{"compound": "orthorhombic nickel diselenide", "system": "platinum-on-nickel substitution (Pt_{Ni}), 1 of 8 replaced", "method": "DFT (PBEsol)", "substitution energy [eV]": 0.21}
{"compound": "SrMnP (strontium manganese phosphide)", "space_group": "P4/nmm", "system": "iron-on-manganese substitution (Fe_{Mn}), 1 of 8 replaced", "method": "DFT (r2SCAN)", "remark": "doubtful", "substitution energy [eV]": -0.10}
{"compound": "Y2AgNi3Ge4 (yttrium silver nickel germanide)", "space_group": "C222", "system": "zinc-on-germanium substitution (Zn_{Ge}) (site 2 of 3), 1 of 12 replaced", "method": "hybrid DFT (HSE06)", "remark": "doubtful: it includes the strain energy of another functional's geometry", "substitution energy [eV]": 0.45}
{"compound": "D022 TaAl3", "space_group": "I4/mmm", "system": "Sb substituting for Ta, 1 in 9", "method": "DFT (LDA)", "remark": "doubtful: it includes the strain energy of another functional's geometry", "substitution energy [eV]": 4.19}
{"compound": "In6GaAs6Sb", "space_group": "Cm", "system": "Te substituting for As (site 2 of 6), 1 in 18", "method": "hybrid DFT (HSE06)", "remark": "doubtful", "substitution energy [eV]": 0.57}
{"compound": "β-B3Si", "system": "sulfur-on-silicon substitution (S_{Si}) (site 2 of 2), 1 of 8 replaced", "method": "DFT (PBEsol)", "substitution energy [eV]": -0.27}
{"compound": "Au4Sn3 intermetallic", "space_group": "I-43d", "system": "bismuth-on-tin substitution (Bi_{Sn}), 1 of 12 replaced", "method": "r2SCAN+SOC", "substitution energy [eV]": 0.22}
{"compound": "Sr5Cu2O8 (strontium copper oxide)", "space_group": "I4/mmm", "system": "barium-on-strontium substitution (Ba_{Sr}) (site 2 of 2), 1 of 15 replaced", "method": "AM05", "remark": "doubtful: it includes the strain energy of another functional's geometry", "substitution energy [eV]": 0.66}
{"compound": "RuAl6 intermetallic", "space_group": "Cmcm", "system": "germanium-on-ruthenium substitution (Ge_{Ru}), 1 of 4 replaced", "method": "hybrid DFT (HSE06)", "substitution energy [eV]": 4.85}
{"compound": "SbFeO2F2", "space_group": "C2/c", "system": "Ti substituting for Sb, 1 in 6", "method": "DFT (r2SCAN)", "substitution energy [eV]": -3.60}
{"compound": "LiNbO3-type zinc metatitanate", "system": "ruthenium-on-zinc substitution (Ru_{Zn}), 1 of 8 replaced", "method": "DFT (PBEsol)", "substitution energy [eV]": 2.00}
{"compound": "LaRh6Ge3As", "space_group": "P-6m2", "system": "bismuth-on-germanium substitution (Bi_{Ge}), 1 of 9 replaced", "method": "r2SCAN+SOC", "remark": "doubtful: it includes the strain energy of another functional's geometry", "substitution energy [eV]": 1.93}
{"compound": "Na2MnTiS4 (sodium manganese titanium sulfide)", "space_group": "P2/m", "system": "iron-on-manganese substitution (Fe_{Mn}), 1 of 4 replaced", "method": "SevenNet-0 (machine-learned potential)", "substitution energy [eV]": 0.77}
{"compound": "Ti2Bi intermetallic", "space_group": "I4/mmm", "system": "tin-on-bismuth substitution (Sn_{Bi}), 1 of 10 replaced", "method": "r2SCAN+SOC", "remark": "doubtful: it includes the strain energy of another functional's geometry", "substitution energy [eV]": -0.40}
{"compound": "SrPdAg4 intermetallic", "space_group": "F-43m", "system": "yttrium-on-strontium substitution (Y_{Sr}), 1 of 4 replaced", "method": "DFT (r2SCAN)", "substitution energy [eV]": -0.73}
{"compound": "magnesium telluride", "space_group": "R3m", "system": "selenium-on-tellurium substitution (Se_{Te}) (site 1 of 3), 1 of 21 replaced", "method": "r2SCAN+D3(BJ)", "remark": "doubtful: it includes the strain energy of another functional's geometry", "substitution energy [eV]": -0.74}